Computed values

Formula; Symmetry; System; Method; Remark; Result
MnCo4Al5; P4/mmm, tetragonal; -; PBEsol; -; formation energy -0.55 eV per atom
TiP; Fm-3m, cubic; -; BLYP; -; bulk elastic modulus 118 GPa
NiPtCu3; Imm2, orthorhombic; -; SevenNet-l3i5 (machine-learned potential); -; V/N 12.5 Å^3/atom
Ti3Cr2; I4/mmm; -; r2SCAN; -; "density 5.607 g/cm3; ⟨dNN⟩ 2.558 Å; unit-cell edge length a 3.065 Å; lattice constant c 15.61 Å; average distance from the Ti site to its first coordination shell 2.848 Å"
BaCu2O3; Cmmm; +1% biaxial strain in the (001) plane, other dimensions held; SevenNet-0 (machine-learned potential); -; "elastic strain energy 3.143 meV/atom; mean biaxial stress (tension positive) 3.174 GPa"
AuCuIn2Sn4; P3m1, trigonal; -; PET-MAD-S 1.6 (machine-learned potential); -; V/N 24.6 Å^3/atom
Ag2Ni5; I4/mmm; -; r²SCAN+rVV10; -; "average DOS within approximately ±0.2 eV of the Fermi level 0.996 states/eV per atom; spin polarization near the Fermi level -70.45 %; largest on-site spin moment 0.803 μ_B"
InIrLi2; I4/mmm; -; PET-OMat-S (machine-learned potential); -; formation energy -0.20 eV per atom
Ta2ReS6; Cm, monoclinic; -; HSE06+D3(BJ); -; formation energy -1.20 eV per atom
Hf4PdPtNi2Si4; Pm, monoclinic; -; TPSS; -; harmonic average of the effective mass of holes over crystal directions 0.667 m0
WB2; R-3m; -; RPA@r²SCAN; -; formation energy -0.34 eV per atom
Ga2AlP2As; Pmm2, orthorhombic; -; HSE06; -; calculated smallest valence-to-conduction band gap at the same k-point 2.152 eV
Bi4SeS; P-3m1, trigonal; -; r²SCAN+rVV10; -; average DOS within approximately ±0.4 eV of the Fermi level 0.451 states/eV per atom
AlAsSSe3; P1; +1.6% uniaxial strain along [010]; PET-MAD-S 1.6 (machine-learned potential); -; "elastic strain energy 0.428 meV/atom; σ (uniaxial, tension positive) 0.326 GPa"
Co2Ni3Al4; Pmmm, orthorhombic; -; EAM (force field); "doubtful: it relaxed to a cell whose proportions differ from the given one's by over 8%; without LO-TO splitting"; highest phonon wavenumber at q = 0 (without LO–TO splitting) 346 cm⁻¹
Ga3B3As4Sb2; P3m1, trigonal; biaxially strained by -3.6% in the (0001) plane, cell otherwise fixed; r2SCAN; doubtful; distance from antimony to the closest atom in its first coordination shell 2.250 Å